MACE-MPA-0 (machine-learned potential) predicts that Cr5 Ti1 [C2/m, no. 12] has a lowest ω_opt(Γ) (< 0 if imaginary) of 165.7 cm^-1. WC predicts that Ba1 Cd1 Sn1 [P63mc, no. 186] has a lowest ω_opt(Γ) (< 0 if imaginary) of 58.75 cm^-1. r2SCAN gives Al1 F6 Y1 [Fm-3m, no. 225] a lowest ω_opt(Γ) (< 0 if imaginary) of -25.44 cm^-1, a mean high-frequency relative permittivity of 1.887, a long-wavelength index of refraction (isotropic average) of 1.374 and an optical anisotropy Δn (n_e − n_o) of 0.000. HSE06 gives La2AgIn3 [P3m1] (at 6 GPa) a lowest ω_opt(Γ) (< 0 if imaginary) of 87.82 cm^-1.